Cs2PaSe3 in Cmcm | r²SCAN+rVV10 shifted to the HSE06 gap | refractive index at long wavelengths: 2.03 | electronic permittivity: 4.11 | refractive index at 589 nm: 2.15 | birefringence at long wavelengths: 0.099 | birefringence at 589 nm: 0.271 | onset of direct absorption at 1 per μm: 2.04 eV
trigonal RbTlMgCl₆ in P312, No. 149 | r²SCAN+rVV10 shifted to the HSE06 gap | refractive index at long wavelengths: 1.73 | electronic permittivity: 3.01 | refractive index at 589 nm: 1.78 | birefringence at long wavelengths: 0.035 | birefringence at 589 nm: 0.046 | Abbe number: 21
Li2TeO3 in C2/c | r²SCAN+rVV10 shifted to the HSE06 gap | refractive index at long wavelengths: 1.83 | electronic permittivity: 3.36 | refractive index at 589 nm: 1.87 | birefringence at long wavelengths: 0.144 | birefringence at 589 nm: 0.158 | Abbe number: 28
rhombohedral Cs₂NpNb₃O₁₂ in R3̄m, No. 166 | r²SCAN shifted to the HSE06 gap + SOC | refractive index at long wavelengths: 2.14 | electronic permittivity: 4.57 | refractive index at 589 nm: 2.24 | birefringence at long wavelengths: 0.051 | birefringence at 589 nm: 0.042 | onset of direct absorption at 1 per μm: 2.69 eV